Formula, Functional, Remark, Schottky barrier Φ_n [eV], Schottky barrier Φ_p [eV]
orthorhombic SrV2O6(100) covered by WC-type MoP(10-10), r²SCAN+rVV10 with HSE06 band edges, this method failed a lab check: a barrier's change between two metals on one substrate, 0.518, 3.69